DFT results

Ba2TiOF6 [Cc], electrons by HSE06 + SOC -> Seebeck coefficient at 900 K (doping 1e+18 per cm³) -841 μV/K, Seebeck coefficient at 900 K (doping 1e+19 per cm³) -643 μV/K, Seebeck coefficient at 900 K (doping 1e+20 per cm³) -445 μV/K, Seebeck coefficient at 900 K (doping 1e+21 per cm³) -247 μV/K
NaDySe2 [R-3m], electrons by HSE06 -> Seebeck coefficient at 900 K (doping 1e+18 per cm³) -665 μV/K, Seebeck coefficient at 900 K (doping 1e+19 per cm³) -468 μV/K, Seebeck coefficient at 900 K (doping 1e+20 per cm³) -273 μV/K, Seebeck coefficient at 900 K (doping 1e+21 per cm³) -110 μV/K
NH4Ge3O4(BO4) [P-1], electrons by r²SCAN + SOC -> Seebeck coefficient at 900 K (doping 1e+18 per cm³) -548 μV/K, Seebeck coefficient at 900 K (doping 1e+19 per cm³) -351 μV/K, Seebeck coefficient at 900 K (doping 1e+20 per cm³) -167 μV/K
K2NaAlP2 [Ibam], electrons by HSE06 + SOC -> Seebeck coefficient at 900 K (doping 1e+18 per cm³) -614 μV/K, Seebeck coefficient at 900 K (doping 1e+19 per cm³) -418 μV/K, Seebeck coefficient at 900 K (doping 1e+20 per cm³) -236 μV/K, Seebeck coefficient at 900 K (doping 1e+21 per cm³) -93 μV/K
double perovskite Na2LiAlH6, electrons by HSE06 + SOC -> Seebeck coefficient at 900 K (doping 1e+18 per cm³) -730 μV/K, Seebeck coefficient at 900 K (doping 1e+19 per cm³) -531 μV/K, Seebeck coefficient at 900 K (doping 1e+20 per cm³) -336 μV/K, Seebeck coefficient at 900 K (doping 1e+21 per cm³) -158 μV/K
PbZrO3 [P4mm], electrons by r²SCAN + SOC -> Seebeck coefficient at 900 K (doping 1e+18 per cm³) -514 μV/K, Seebeck coefficient at 900 K (doping 1e+19 per cm³) -318 μV/K, Seebeck coefficient at 900 K (doping 1e+20 per cm³) -140 μV/K
ordered PtSe0.5S0.5 [P-4m2], holes by HSE06 + SOC -> Seebeck coefficient at 900 K (doping 1e+18 per cm³) 779 μV/K, Seebeck coefficient at 900 K (doping 1e+19 per cm³) 585 μV/K, Seebeck coefficient at 900 K (doping 1e+20 per cm³) 389 μV/K, Seebeck coefficient at 900 K (doping 1e+21 per cm³) 202 μV/K
SrAgSF [P4/nmm], holes by HSE06 + SOC -> Seebeck coefficient at 900 K (doping 1e+18 per cm³) 742 μV/K, Seebeck coefficient at 900 K (doping 1e+19 per cm³) 543 μV/K, Seebeck coefficient at 900 K (doping 1e+20 per cm³) 345 μV/K, Seebeck coefficient at 900 K (doping 1e+21 per cm³) 149 μV/K